First-principles data

formula	system	method	remark	surface stress component parallel to the 5.06 Å lattice vector (positive = tensile) [N/m]	surface stress ⊥ 5.06 Å cell edge (+ tensile, − compressive) [N/m]	absolute shear surface stress along the 5.06 Å lattice vector [N/m]
polar o-phase (Pca21) ZrO2 (100) film with 2 layers of metal ions and vacuum on both sides	polar axis: c, surface substitution: one O by 2 F, substitutions per face: 2, cell area: 26 Å²	r2SCAN+rVV10	not checked against measurements	0.46	-0.36	0.59
polar o-phase (Pca21) Hf0.5Zr0.5O2 (010) film with 6 layers of metal ions and vacuum on both sides	spontaneous polarization along c, Hf and Zr on alternating atomic planes, 2:1 F-for-O exchange, 2 O replaced per 27 Å² of each surface	r2SCAN+rVV10	not checked against measurements; it may have no barrier to the lower form; only metastable	0.96	2.01	0.02